BiSbSeTe2 in P1, neutral Se interstitial, 30-atom cell, from the pure elements
functional: PET-OMAD-S+D3(BJ) (machine-learned potential)
formation energy: 1.46 eV

GaAlNAs in R3m, #160, (11$\bar{2}$0) surface plane, 5.4 Å thick film
functional: MACE-MPA-0 (machine-learned potential)
surface energy: 0.50 J/m2